Calculated properties

HSE06 hybrid DFT gives monoclinic Cd4 Mg2 S1 Se1 Te4 in No. 8 a volume of 31.7 Å³ per atom.
r2SCAN meta-GGA predicts that Sr2HgO2Cl2 in C2/m (+1% biaxial strain in the (001) plane) has a volume of 22.3 Å³ per atom.